With DFT-r2SCAN, we obtain for NiPt in #166 (biaxial ε∥ = +2.25%, (10-10) plane) (remark: without LO-TO splitting) a top zone-centre optical mode of 205 cm-1.
Calculations on In3Ga2As2Bi3 in #160 with DFT-r2SCAN (remark: without LO-TO splitting) yield a top zone-centre optical mode of 233 cm-1.
Calculations on Rb2ScInBr6 in #148 with DFT-r2SCAN (remark: without LO-TO splitting) yield a top zone-centre optical mode of 221 cm-1.
Calculations on GaAl3P3Sb in #156 with DFT-PBEsol (remark: without LO-TO splitting) yield a top zone-centre optical mode of 434 cm-1.
With DFT-r2SCAN, we obtain for LaSi2TaO8 in I-4m2 (remark: without LO-TO splitting) a top zone-centre optical mode of 1053 cm-1.
Calculations on Cd5S4Te in R3m with DFT-PBEsol (remark: without LO-TO splitting) yield a top zone-centre optical mode of 291 cm-1.
Calculations on RbNaZn2P2 in #99 with DFT-PBEsol (remark: without LO-TO splitting) yield a top zone-centre optical mode of 295 cm-1.
With AM05, we obtain for LiRbKAs in #216 (remark: without LO-TO splitting) a top zone-centre optical mode of 148 cm-1.